Simulation summary

Task: estimate the r2SCAN+rVV10 result for Nd3MnBi5 (P63/mcm).
Answer: ρ 9.86 g cm⁻³, E_hull (compound itself excluded from the hull) 76 meV atom⁻¹ and DOS at the Fermi level 0.37 per eV per atom

Task: estimate the r2SCAN0 result for Sr4Ca11CrO16 (I4/mmm).
Answer: formation energy per atom -3.01 eV atom⁻¹

Q: What does DFT-r2SCAN give for Hf2Zn (I4/mmm)?
A: The ρ is 11.98 g cm⁻³, the E_hull (compound itself excluded from the hull) is -14 meV atom⁻¹, the cohesive energy is 4.93 eV atom⁻¹ and the DOS at the Fermi level is 0.67 per eV per atom.

Task: estimate the DFT-r2SCAN result for Dy2Ga2Al (C2/m).
Answer: formation energy per atom -0.70 eV atom⁻¹

Q: What does r2SCAN+rVV10 give for an interstitial bromine atom in MgHg3Te4 (P-43m)?
A: The ΔV on adding one Br atom is 35.5 Å³ and the change in total cell magnetisation on addition of one bromine atom is 0.00 μ_B.

Q: What does r2SCAN+rVV10 give for La3Ni4Ga7 (C2/m)?
A: The total magnetic moment per atom is 0.00 μB per atom.

In the lab, MgGeP2 (sphalerite, F-43m) shows a density of 2.92 g/cm³ (298 K, X-ray).
Task: estimate the r2SCAN+rVV10 result for magnesium germanium diphosphide (MgGeP2) (I-42d).
Answer: ρ 3.01 g cm⁻³, E_hull (compound itself excluded from the hull) 11 meV atom⁻¹ and cohesive energy 3.63 eV atom⁻¹

Task: estimate the DFT-r2SCAN result for an interstitial boron atom in Hf4CO (P21/c).
Answer: E_bind (single B interstitial) 0.67 eV, ΔV on adding one B atom 4.6 Å³ and change in total cell magnetisation on addition of one boron atom 0.00 μ_B